Calculated properties

[rev-vdW-DF2] Sc(CH3NC(CH3)NCH2)(Me-amd) adsorbed on Sc/Si-terminated ScSi(010) (axes c < a < b), Me-amd: N,N'-dimethylacetamidinate: shortest adsorbate-to-substrate Sc–Si bond distance = 2.61 Å, shortest Sc(adsorbate)–Sc(surface) bond length = 3.25 Å, shortest adsorbate-to-substrate C–Sc bond distance = 2.34 Å, shortest adsorbate-to-substrate N–Sc bond distance = 2.15 Å, longest intra-adsorbate Sc-N bond length = 2.28 Å, longest intra-adsorbate C-N bond length = 1.47 Å